Compound	Space group	Theory	Result
FeRh$_{5}$Zn$_{4}$	P4/mmm	r²SCAN	perceptual lightness L* 78; a* 0.00; b* (CIELAB color) -2; chroma C* 2
EuNb2V2O11	R-3m	r²SCAN	average QTAIM atomic volume of Eu 17.9 Å^3; average QTAIM atomic volume of Nb 9.1 Å^3; average QTAIM atomic volume of V 7.6 Å^3; average QTAIM atomic volume of O 16.2 Å^3
La$_{4}$CBi$_{2}$	I4/mmm	r²SCAN+rVV10	5d-projected local density of states at the Fermi level per eV per lanthanum atom 1.07; 4f-projected local density of states at the Fermi level per eV per lanthanum atom 0.13; 2p-projected local density of states at the Fermi level per eV per carbon atom 0.16; 6s-projected local density of states at the Fermi level per eV per bismuth atom 0.010; 6p-projected local density of states at the Fermi level per eV per bismuth atom 0.11
RuRh$_{2}$In$_{4}$	I4/mmm	r²SCAN	interband part of Im ε(ω) at a photon energy of 0.5 eV 37; interband part of Im ε(ω) at a photon energy of 0.75 eV 36; interband part of Im ε(ω) at a photon energy of 1 eV 35; interband part of Im ε(ω) at a photon energy of 1.25 eV 24; interband part of Im ε(ω) at a photon energy of 1.5 eV 20; interband part of Im ε(ω) at a photon energy of 2 eV 19
Hf$_{5}$Ru$_{4}$Cu	P4/mmm	r²SCAN	400–700 nm absorption cross section per volume of a sphere in water in the small-particle limit 12 μm²/μm³; 700–1350 nm absorption cross section per volume of a sphere in water in the small-particle limit 4.8 μm²/μm³
Sc$_{6}$PdZn$_{5}$	Cmmm	r²SCAN	worst-axis ρ$_{0λ}$ 21.6 ×10⁻¹⁶ Ω m²
Ba$_{2}$BN$_{2}$Cl	I4$_{1}$32	r²SCAN	Ba 5p electron count per atom (filled states) 6.0; occupied Ba 5p band center relative to the valence band maximum -11.86 eV; B 2p electron count per atom (filled states) 1.6; occupied B 2p band center relative to the valence band maximum -2.71 eV; N 2p electron count per atom (filled states) 4.5; occupied N 2p band center relative to the valence band maximum -1.93 eV
BiMgCrO$_{5}$	P2$_{1}$/c	HSE	calculated minimum vertical gap between the valence and conduction bands 1.84 eV; calculated SOC-corrected band gap 1.84 eV
Tl$_{2}$CuMnCl$_{6}$	I4/m	r²SCAN+U	calculated minimum vertical gap between the valence and conduction bands 0.59 eV; calculated SOC-corrected band gap 0.35 eV
C$_{6}$H$_{4}$N$_{4}$S	Pbcn	r²SCAN+rVV10	energy above the convex hull 251 meV per atom; cohesive energy (E$_{coh}$) 5.10 eV atom⁻¹; crystal density 1.67 g/cc
LiYCuIn	F$\bar{4}$3m	r²SCAN	In 5p electron count per atom (filled states) 2.9; normalized first moment of the occupied In 5p projected density of states about E$_{F}$ -2.02 eV
tetragonal CoN$_{2}$OSr$_{3}$	#123	r²SCAN shifted to the HSE06 gap	refractive index in the long-wavelength limit 2.25; optical permittivity ε$_{opt}$ 5.04; index of refraction at 589 nm 2.42; long-wavelength Δn 0.200; birefringence at 589 nm 0.211; direct-transition absorption onset at α = 1 × 10⁴ cm⁻¹ 2.73 eV
V$_{4}$AuAlC$_{2}$	P$\bar{6}$m2	r²SCAN	C11 365 GPa; C12 103 GPa; C13 123 GPa; C33 343 GPa; C44 108 GPa
Li$_{3}$TaO$_{4}$	P2/c	r²SCAN	effective mass of holes at 17° to the c-axis 2.5 m0; effective hole mass parallel to b 5.9 m0; hole mass 17° off the bc-plane normal 8.9 m0
Y$_{2}$IrGe$_{2}$	C2/m	r²SCAN	first-neighbor distance r(Ir–Ge) 2.49 Å; first-neighbor distance r(Y–Ir) 2.97 Å
monoclinic H$_{2}$MnO$_{12}$P$_{4}$	#14	r²SCAN+U	average volume per atom 11.8 Å³/atom
Sc$_{2}$CoNiAl	Imm2	r²SCAN	incompressibility 121 GPa
Ag$_{5}$Al$_{3}$	Pmm2	r²SCAN	4d-projected local density of states at the Fermi level per eV per silver atom 0.051; 3p-projected local density of states at the Fermi level per eV per aluminum atom 0.35
MnRh$_{4}$Zn$_{5}$	C2/m	r²SCAN	average QTAIM atomic volume of Mn 10.7 Å^3; average QTAIM atomic volume of Rh 16.9 Å^3; average QTAIM atomic volume of Zn 11.3 Å^3
UCo5	R-3m	r²SCAN	U 6d electron count per atom (filled states) 3.5; normalized first moment of the occupied U 6d projected density of states about E$_{F}$ -3.36 eV; U 5f electron count per atom (filled states) 2.9; normalized first moment of the occupied U 5f projected density of states about E$_{F}$ -1.22 eV; Co 3d electron count per atom (filled states) 7.7; normalized first moment of the occupied Co 3d projected density of states about E$_{F}$ -2.63 eV
Nb$_{5}$PdPt$_{4}$	P4/mmm	r²SCAN	bandwidth of hyperbolic dispersion 0.00 eV; average imaginary part of the interband relative permittivity (800–2500 nm) 35
CsBaInCl$_{6}$	P$\bar{3}$1c	r²SCAN+rVV10	electric field gradient (EFG) V$_{zz}$ at chlorine nuclei 10.7 ×10²¹ V/m²; quadrupole asymmetry parameter for chlorine 0.21; unsigned quadrupole coupling constant (QCC) of Cl 21.1 MHz; highest zero-field quadrupole resonance frequency of the Cl nuclei 10.7 MHz
Rb2NbO3F	I4mm	r²SCAN	average electron effective mass 0.48 m0
Ba$_{2}$CeMg$_{2}$Bi$_{4}$	C2/m	r²SCAN+rVV10	electric field gradient (EFG) V$_{zz}$ at barium nuclei 1.04 ×10²¹ V/m²; quadrupole asymmetry parameter for barium 0.06; unsigned quadrupole coupling constant (QCC) of Ba 5.92 MHz; highest zero-field quadrupole resonance frequency of the Ba nuclei 2.96 MHz; electric field gradient (EFG) V$_{zz}$ at magnesium nuclei 0.53 ×10²¹ V/m²; quadrupole asymmetry parameter for magnesium 0.60